DFT results

r2SCAN run on AuBa4Mg [No. 2] finished: mean Bader charge (Ba) = 0.79 e, mean Bader charge (Mg) = -1.53 e, mean Bader charge (Au) = -1.63 e
r2SCAN run on Ga2Mg4Sr [No. 65] finished: nearest neighbours (Ga–Ga) = 2.52 Å, nearest neighbours (Mg–Ga) = 2.79 Å, nearest neighbours (Sr–Ga) = 3.46 Å
r2SCAN run on NiPt5Rh2 [No. 69] finished: bulk modulus = 243 GPa
r2SCAN run on As3C3Mo4Zr2 [No. 15] finished: states at the Fermi level = 0.44 per eV per atom
r2SCAN run on Ag11Al4Mg9 [No. 65] finished: nearest neighbours (Ag–Al) = 2.71 Å, nearest neighbours (Mg–Ag) = 2.81 Å, nearest neighbours (Mg–Al) = 2.91 Å
r2SCAN run on CaIrK3O6 [No. 167] finished: Curie temperature = 89 K, mean field temperature = 124 K, Curie Weiss temperature = 124 K, magnon bandwidth = 63 meV
r2SCAN run on Al12Mg16Pd [No. 160] finished: field gradient Vzz (Pd) = 1.87 ×10²¹ V/m², field gradient's asymmetry (Pd) = 0.00, quadrupole coupling size (Pd) = 29.8 MHz, highest NQR line (Pd) = 8.93 MHz
r2SCAN+rVV10 run on AgSe8Sn4 [No. 166] finished: plasma frequency = 2.73 eV, rms Fermi velocity = 6.91 ×10⁵ m/s, resistivity times mean free path = 47.2 ×10⁻¹⁶ Ω m², lowest plasma frequency = 2.13 eV, highest plasma frequency = 2.98 eV, resistivity times mean free path along best axis = 40.1 ×10⁻¹⁶ Ω m²